DFT-HSE06 predicts that Cs6TeSO8F2 [F-43m] (biaxially strained by +3% in the (111) plane, cell otherwise fixed) has an electron effective mass of 0.75 m₀.

DFT-r2SCAN gives zinc blende CdS [F-43m] (uniaxial strain ε = +1% along [110]) an electron effective mass of 0.15 m₀. When unstrained CdS (phase not stated) is measured, the electron mass is 0.21 m_e (weighted average over directions).

DFT-HSE06 gives SrMoTeO6 [P312] an electron effective mass of 1.91 m₀.

r2SCAN+D3(BJ) predicts that C2N2Se3 [Pnma] (under 1 GPa) has an electron effective mass of 0.66 m₀.

DFT-r2SCAN predicts that MgZn5S6 [C222] (under uniaxial strain of -3% in the [001] direction, other dimensions fixed) has an electron effective mass of 0.21 m₀.

HSE06+D3(BJ) gives C12H4F4Br2O2 [P-1] (remark: doubtful) an electron effective mass of 2.27 m₀.

TASK gives Bi4Sb2Se3 [P-3m1] an electron effective mass of 0.12 m₀.

mBEEF gives C8H12S4 [P-1] (under 4.5 GPa) an electron effective mass of 1.59 m₀.

HSE06+D3 predicts that C6H3F3 [C2/c] (under 3 GPa) has an electron effective mass of 2.42 m₀.

DFT-r2SCAN gives Cd2Mn2SSe3 [P1] (uniaxial strain ε = +2.4% along [001]) an electron effective mass of 0.20 m₀.

DFT-PBEsol gives SnMg2F6 [P-62m] an electron effective mass of 0.59 m₀.

DFT-r2SCAN predicts that CsGaSe3 [Cc] (+4.5% shear strain between [100] and [010]) (remark: doubtful) has an electron effective mass of 0.98 m₀.

DFT-HSE06 gives LiS [P63/mmc] (biaxial ε_∥ = +1.5%, (0001) plane) an electron effective mass of 0.59 m₀.

mBJ predicts that RbSbF4 [C2] has an electron effective mass of 1.68 m₀.

DFT-PBEsol predicts that Pb3CdSnTe5 [R3m] (+1.6% biaxial strain in the (0001) plane, other dimensions held) has an electron effective mass of 0.12 m₀.

DFT-PBEsol gives B5NPAs3 [Imm2] (remark: doubtful: the gap is so narrow that the bands may be inverted) an electron effective mass of 0.30 m₀.